Computed values

| crystal | symmetry | method | result | expt. |
|---|---|---|---|---|
| dibarium titanate | I4/mmm | hybrid DFT (HSE06) | theoretical least direct gap 3.51 eV; density 6.04 g/cm³; energy above competing phases 37 meV/atom | Ba2TiO4 (P21/c): density = 5.3 g/cm³ (pycnometric) |
| Na3NO4 | Cm | DFT (r2SCAN) | largest coupling of a longitudinal thickness vibration 7.5 %; largest longitudinal piezoelectric stress coefficient 0.74 C/m² | - |
| In3YTe4 | Pm-3m | linear response in PBEsol | electron-phonon coupling λ 0.57 | - |
| LiWO4H | P-1 | hybrid DFT (HSE06) | theoretical least direct gap 5.10 eV | - |